DFT results

When ordered Cs0.5K0.5 (space group P-6m2) is calculated with PBE, the ρ is 1.52 g/cm3, the decomposition energy ΔEd (compound minus competing phases) is 24 meV atom⁻¹, the E_coh is 0.77 eV per atom and the DOS at EF is 1.06 per eV per atom.
When MnPd3N (space group Pm-3m) is calculated with r2SCAN, the ρ is 9.20 g/cm3, the decomposition energy ΔEd (compound minus competing phases) is 317 meV atom⁻¹, the E_coh is 4.04 eV per atom and the DOS at EF is 0.53 per eV per atom.
When BiNiO3 (space group R3c) is calculated with r²SCAN+U, the ρ is 9.05 g/cm3, the decomposition energy ΔEd (compound minus competing phases) is 74 meV atom⁻¹ and the DOS at EF is 0.16 per eV per atom.
We ran r²SCAN+rVV10 on CsAg2PS4 (space group C2) and found that its ρ is 4.26 g/cm3, its decomposition energy ΔEd (compound minus competing phases) is 8 meV atom⁻¹ and its E_coh is 3.45 eV per atom.
We ran r²SCAN+rVV10 on indium zinc sulfide (ZnIn2S4) (space group Cmc2_1) and found that its ρ is 4.23 g/cm3, its decomposition energy ΔEd (compound minus competing phases) is 32 meV atom⁻¹ and its E_coh is 3.56 eV per atom. When ZnIn2S4 ((III)a layered polytype, R3m) is measured, the density is 4.42 g/cm³.
We ran r²SCAN+rVV10 on KAgPdBr6 (space group P21) and found that its ρ is 4.86 g/cm3, its decomposition energy ΔEd (compound minus competing phases) is 31 meV atom⁻¹ and its E_coh is 2.65 eV per atom.
When CsGaTe2 (space group Immm) is calculated with r2SCAN, the ρ is 4.37 g/cm3, the decomposition energy ΔEd (compound minus competing phases) is 44 meV atom⁻¹ and the E_coh is 2.88 eV per atom.
When Ba5Ta4S15 (space group C2/c) is calculated with r2SCAN, the ρ is 5.27 g/cm3, the decomposition energy ΔEd (compound minus competing phases) is -4 meV atom⁻¹ and the E_coh is 5.34 eV per atom.
When K2PdI2Br4 (space group I4/mmm) is calculated with r²SCAN+rVV10, the ρ is 4.30 g/cm3, the decomposition energy ΔEd (compound minus competing phases) is 35 meV atom⁻¹ and the E_coh is 2.69 eV per atom.
When hexagonal elpasolite Cs2NaAlF6 (space group R-3m) is calculated with r2SCAN, the ρ is 4.37 g/cm3, the decomposition energy ΔEd (compound minus competing phases) is -34 meV atom⁻¹ and the E_coh is 4.57 eV per atom.
We ran r2SCAN on CuTaO3 (space group R-3c) and found that its ρ is 8.83 g/cm3, its decomposition energy ΔEd (compound minus competing phases) is 82 meV atom⁻¹ and its E_coh is 6.31 eV per atom.
When Rb2HfZr3O9 (space group P2_1/m) is calculated with r2SCAN, the ρ is 5.50 g/cm3 and the E_coh is 6.66 eV per atom.
When permanganate of potash (KMnO4) (space group I4_1/a) is calculated with r2SCAN, the ρ is 2.77 g/cm3, the decomposition energy ΔEd (compound minus competing phases) is 13 meV atom⁻¹ and the E_coh is 4.13 eV per atom. When KMnO4 (Pnma) is measured, the cohesive energy is 2203.8 kJ/mol (298 K). When KMnO4 (orthorhombic, H0_2, Pnma) is measured, the density is 2.703 g/cm³.
We ran r2SCAN on AlSiCN (space group P3m1) and found that its ρ is 3.24 g/cm3, its decomposition energy ΔEd (compound minus competing phases) is 38 meV atom⁻¹ and its E_coh is 6.09 eV per atom.
We ran r2SCAN on Cs2CoO2 (space group C2/c) and found that its ρ is 4.89 g/cm3, its decomposition energy ΔEd (compound minus competing phases) is 86 meV atom⁻¹ and its E_coh is 3.60 eV per atom.
We ran PBE on ZrCuSiP (space group P4/nmm) and found that its ρ is 5.79 g/cm3, its decomposition energy ΔEd (compound minus competing phases) is -4 meV atom⁻¹, its E_coh is 5.18 eV per atom and its DOS at EF is 0.15 per eV per atom.
When Os2TiSi (space group Fm-3m) is calculated with r2SCAN, the ρ is 14.02 g/cm3, the decomposition energy ΔEd (compound minus competing phases) is -73 meV atom⁻¹, the E_coh is 7.10 eV per atom and the DOS at EF is 0.01 per eV per atom.
When Cs3KTe (space group Pm-3m) is calculated with PBE, the ρ is 2.20 g/cm3, the decomposition energy ΔEd (compound minus competing phases) is 86 meV atom⁻¹, the E_coh is 1.63 eV per atom and the DOS at EF is 0.19 per eV per atom.
When AcBC2N2 (space group P2_1/m) is calculated with r2SCAN, the ρ is 5.81 g/cm3 and the E_coh is 6.12 eV per atom.
We ran r2SCAN on Rb2NiAs2 (space group I4/m) and found that its ρ is 3.75 g/cm3 and its E_coh is 2.78 eV per atom.
We ran r2SCAN on CsPbO(CO3) (space group Cm) and found that its ρ is 5.26 g/cm3, its decomposition energy ΔEd (compound minus competing phases) is 40 meV atom⁻¹ and its E_coh is 4.73 eV per atom.
We ran r²SCAN+rVV10 on potassium trifluoroberyllate (KBeF3) (space group Pbcm) and found that its ρ is 2.77 g/cm3, its decomposition energy ΔEd (compound minus competing phases) is 1 meV atom⁻¹ and its E_coh is 4.90 eV per atom.
When K3Cu3Si2O7 (space group R32) is calculated with r2SCAN, the ρ is 3.38 g/cm3, the decomposition energy ΔEd (compound minus competing phases) is 139 meV atom⁻¹ and the E_coh is 4.74 eV per atom.
When cotunnite-type lead dibromide is calculated with r2SCAN, the ρ is 6.44 g/cm3 and the E_coh is 2.89 eV per atom. In experiments on it, the density is 6.66 g/cm³ and the cohesive energy is 2.42 eV per atom (heats of formation).
When LiBeN (space group I-4) is calculated with r2SCAN, the ρ is 2.35 g/cm3, the decomposition energy ΔEd (compound minus competing phases) is 132 meV atom⁻¹ and the E_coh is 4.25 eV per atom.
When elpasolite cesium sodium lanthanum chloride is calculated with r2SCAN, the ρ is 3.19 g/cm3, the decomposition energy ΔEd (compound minus competing phases) is 11 meV atom⁻¹ and the E_coh is 3.89 eV per atom. In the lab, Cs2NaLaCl6 (elpasolite, Fm-3m) shows a density of 3.26 g/cm³ (single crystal, Ce-doped).
We ran r²SCAN+rVV10 on NaBaP (space group P-62m) and found that its ρ is 3.78 g/cm3, its decomposition energy ΔEd (compound minus competing phases) is -76 meV atom⁻¹ and its E_coh is 3.30 eV per atom.
We ran r²SCAN+rVV10 on ZnSeO3·H2O (space group Cc) and found that its ρ is 4.02 g/cm3, its decomposition energy ΔEd (compound minus competing phases) is 7 meV atom⁻¹ and its E_coh is 3.73 eV per atom. Measurements on ZnSeO3(H2O) (monoclinic, P21/c) find a density of 3.83 g/cm³.
When RuIr2Zn (space group Cmcm) is calculated with PBE, the ρ is 16.03 g/cm3, the decomposition energy ΔEd (compound minus competing phases) is 221 meV atom⁻¹, the E_coh is 5.52 eV per atom and the DOS at EF is 1.33 per eV per atom.
We ran r2SCAN on TiBeBN (space group P-3m1) and found that its ρ is 4.26 g/cm3, its decomposition energy ΔEd (compound minus competing phases) is 87 meV atom⁻¹, its E_coh is 6.07 eV per atom and its DOS at EF is 0.20 per eV per atom.
We ran r2SCAN on caesium hydride (CsH) (space group I4/m) and found that its ρ is 2.84 g/cm3, its decomposition energy ΔEd (compound minus competing phases) is 61 meV atom⁻¹ and its E_coh is 1.71 eV per atom. In the lab, CsH (Fm-3m) shows a cohesive energy of 1.78 eV per atom. In the lab, CsH (cubic, Fm-3m) shows a density of 3.42 g/cm³ (298 K).
We ran r2SCAN on Hf3Mo2N3 (space group I4/mmm) (spin polarization neglected) and found that its ρ is 12.50 g/cm3, its E_coh is 7.07 eV per atom and its DOS at EF is 0.19 per eV per atom.